Simulation summary

LAK predicts that MoPbF6 (I4/m) (remark: doubtful: it includes the strain energy of another functional's geometry) has a formation energy of -2.83 eV/atom.

PBEsol predicts that SnLi3Sr4 (Pmm2) has a formation energy of -0.18 eV/atom.

WC gives WHf3S4Se4 (Cm) (Cm order with 33% unlike pairs) (remark: doubtful: it includes the strain energy of another functional's geometry) a formation energy of -1.28 eV/atom.

vdW-DF-cx predicts that ZrTeSe (P-3m1) (remark: doubtful: it includes the strain energy of another functional's geometry) has a formation energy of -1.11 eV/atom.